Calculations on a Zn atom (bonded to 4 O; 2.65 Å from the defect) at interstitial H (charge +1; as a hydroxyl; nearest metals Ga at 2.4 Å, In at 2.6 Å, Zn at 2.7 Å, Zn at 2.7 Å and Ga at 2.9 Å) in a-InGaZnO₄ obtained at a quenching rate of 3 K ps⁻¹ with r²SCAN (remark: such values missed their lab check; a learned potential made the glass) yield a quadrupole coupling C_Q of ⁶⁷Zn of -15.0 MHz and a field-gradient asymmetry η of 0.49.